Calculated properties

- delafossite LaCuO2 (space group R-3m, #166), -1.5% (11-20) biaxial strain: HSE06 electron effective mass 0.66 m0
- barium aluminum oxide (Ba2Al2O5) (space group P4/mmm, #123), using the Ba2Sc2O5 cell parameters: LDA electron effective mass 0.32 m0
- potassium cadmium titanium oxide (K2CdTiO4) (space group I-4, #82), applied [001]–[110] shear of +2.25%: r2SCAN electron effective mass 0.69 m0
- Cl (space group Pbca, #61), under an applied pressure of 8 GPa: r2SCAN+D3(BJ) (remark: doubtful) electron effective mass 0.87 m0